DFT results

bare Co(0001) surface relative to amorphous SiO2 with 4.1 OH nm⁻², initial uptake of HfCl4 after the inhibitor acetylacetone (enol) (100 Pa; a full layer wherever it stays), precursor partial pressure 10 Pa | transition-state theory on rev-vdW-DF2//r2SCAN+rVV10 (no better than guessing on published processes) (remark: this method missed its lab check on sticking probabilities; first steps on ideal surfaces, not a film's selectivity; one patch of a glass that a learned potential made; the limits are for a further step that takes 1 s or no time; the slab has a lower form; this approach missed its lab check on selectivity; uptake on Co(0001) is rough) | lower limit of log_10[R_uptake(Co(0001))/R_uptake(SiO2)] at 150 °C -7.5 | lower limit of log_10[R_uptake(Co(0001))/R_uptake(SiO2)] at 250 °C -8.8 | lower limit of log_10[R_uptake(Co(0001))/R_uptake(SiO2)] at 350 °C -9.4 | upper bound of log_10(r_Co(0001)/r_SiO2), r = uptake rate, at 150 °C 0.0 | upper bound of log_10(r_Co(0001)/r_SiO2), r = uptake rate, at 250 °C 0.4 | upper bound of log_10(r_Co(0001)/r_SiO2), r = uptake rate, at 350 °C 0.7